Simulation summary

crystal, system, theory, remark, result
"Mo(110), with half a layer of O in threefold hollows (2×1)", "C atom (bonded to 2 H, C and Zn) of intact adsorbed ZnEt2, coverage 0.89 per nm²", r2SCAN ΔSCF on r2SCAN+rVV10 geometries, "its lab check passed, but had no case like this; at best metastable, as a reacted form is lower", binding energy Eb of the carbon 1s level with respect to the Fermi energy after calibration to one experimental line 282.98 eV
(101) surface of α-cristobalite SiO2 with a single-silanol density of 4.9 nm⁻², "C atom (bonded to 3 H and C; one of 5 alike) of intact adsorbed Ta(OEt)5, θ = 0.61 nm⁻²", HSE06 ΔSCF on r2SCAN+rVV10 geometries, "its lab check passed, but had no case like this", "C 1s BE (vs. E_vac of the adsorbate-free surface, one-point calibration to experiment) 290.02 eV"
clean Ru(0001) surface, "C atom (in C5H4; bonded to H and 2 C, and to Ru of the surface; C-C 1.41 to 1.47 Å, C-surface Ru 2.46 Å; one of 2 alike) of the adsorbed product of the step C5H5* → C5H4* + H* (earlier: Cp is adsorbed alone), θ = 0.99 nm⁻²", RPBE ΔSCF on r2SCAN+rVV10 geometries, "its lab check passed, but had no case like this; the product may have lower forms", binding energy Eb of the carbon 1s level with respect to the Fermi energy after calibration to one experimental line 284.08 eV
"hydroxylated monoclinic HfO2(-111) surface (2.3 terminal OH/nm², 2.3 bridging OH/nm²)", "C atom (bonded to 2 H, N and C; one of 3 alike) of intact adsorbed NEt3, θ = 0.76 nm⁻²", r2SCAN ΔSCF on r2SCAN+rVV10 geometries, "its lab check passed, but had no case like this", "C 1s BE (vs. E_vac of the adsorbate-free surface, one-point calibration to experiment) 290.57 eV"
"Si(100)-(2×1), with one H on each dimer atom", "C atom (in C3H8N; bonded to 3 H and N) of the adsorbed product of the step Si-H* + Hf(NEtMe)4 → Si-NEtMe* + HfH(NEtMe)3, coverage 0.85 per nm²", PBEsol ΔSCF on r2SCAN+rVV10 geometries, the product may have lower forms, "C 1s BE (vs. E_vac of the adsorbate-free surface, one-point calibration to experiment) 290.16 eV"
hydroxylated α-Al2O3(0001) (15.3 bridging OH/nm²), "C atom (in a molecule with no bond to the surface; bonded to 3 F and C; one of 2 alike) of intact adsorbed hexafluoroacetylacetone (enol), θ = 0.73 nm⁻²", HSE06 ΔSCF on r2SCAN+rVV10 geometries, "its lab check passed, but had no case like this; at best metastable, as a reacted form is lower; less sure, as electrons probably drifted into a level that the hole pulls down", "C 1s BE (vs. E_vac of the adsorbate-free surface, one-point calibration to experiment) 298.05 eV"